{"formula": "Zr₄SnC₂Sb", "sg": "P6̄m2, No. 187", "case": "neutral V_{Zr} (site 2 of 2), 32-atom supercell, elemental reference states", "xc": "HSE06 hybrid DFT", "remark": "doubtful: it includes the strain energy of another functional's geometry", "formation energy [eV]": 4.75}
{"formula": "Mg₂Sc₂Ir₄B", "sg": "I4/mmm, No. 139", "xc": "SevenNet-0 (machine-learned potential)", "remark": "without LO-TO splitting", "highest zone-center phonon [cm-1]": 518}
{"formula": "wolfram", "xc": "r2SCAN+D3(BJ)-ATM+SOC", "density of states within about 0.4 eV of the Fermi level [states/eV per atom]": 0.395}
{"formula": "monoclinic CaGe₂O₅", "xc": "DD-PBE0", "calculated widest gap near the Fermi level [eV]": 5.717, "calculated gap between filled and empty levels [eV]": 5.717}
{"formula": "MgCdI₄", "sg": "P2/m, No. 10", "case": "atomically thin sheet, thickness of 2 layers", "xc": "r2SCAN+D3(BJ)", "cleavage energy [J/m2]": 0.19}
{"formula": "Zr₄GaSnN₂", "sg": "P6̄m2, No. 187", "xc": "r2SCAN meta-GGA", "density of states within about 0.4 eV of the Fermi level [states/eV per atom]": 0.394}
{"formula": "Pd₄CuGaAs", "sg": "P4/mmm, No. 123", "case": "neutral V_{Ga}, 28-atom supercell, elemental reference states", "xc": "r2SCAN+D3(BJ)-ATM", "formation energy [eV]": 2.05}
{"formula": "trizinc diantimonide", "sg": "P1̄, No. 2", "case": "S_{Sb} (site 2 of 2), 1 in every 12 substituted", "xc": "DFT (PBEsol)", "density of states within about 0.4 eV of the Fermi level [states/eV per atom]": 0.130}
{"formula": "TiPt4Se5Te5", "sg": "P3m1", "case": "neutral Ti interstitial, 45-atom cell", "xc": "r2SCAN+D3(BJ)", "density of states within about 0.4 eV of the Fermi level [states/eV per atom]": 0.390, "spin polarisation near the Fermi level [%]": 23.39, "net spin moment of the cell [μB]": 3.304, "largest spin moment on one atom [μB]": 1.012}
{"formula": "LaBiO₃", "sg": "R3̄, No. 148", "case": "(0001)-oriented surface, thickness t = 9.9 Å", "xc": "SCAN", "electron affinity [eV]": 0.58}
{"formula": "In₃S₄", "sg": "I4₁/amd, No. 141", "xc": "DFT (PBEsol)", "lattice constant a [Å]": 7.789, "lattice constant c [Å]": 10.93}
{"formula": "Ta₂Ru₃Al", "sg": "P4/mmm, No. 123", "xc": "AM05", "remark": "doubtful: it includes the strain energy of another functional's geometry", "formation energy [eV/atom]": -0.52}